Calculated properties

| Formula | Symmetry | Case | Theory | Remark | Result |
|---|---|---|---|---|---|
| Pb8Zn3F22 | P-1 | element: F, temperature: 800, vacancies: 0 | PET-MAD corrected by r²SCAN, by classical dynamics | the mean slope of a curved Arrhenius plot | Arrhenius activation energy of fluorine diffusivity in the pristine bulk crystal from MD simulations using a DFT-corrected machine-learning potential 0.48 eV |
| Ra5Cl2F8 | P3m1 | - | PET-MAD corrected by r²SCAN, by classical dynamics | - | Arrhenius activation energy of fluorine diffusivity in the pristine bulk crystal from MD simulations using a DFT-corrected machine-learning potential 1.21 eV; log₁₀ of the MD-simulated 800 K F self-diffusivity D* (defect-free lattice, DFT-corrected machine-learning potential, may be an upper limit) -6.87 cm²/s; log σ_ion (or upper bound) for F in the ideal lattice at T = 800 K -2.04 log₁₀ of S/cm |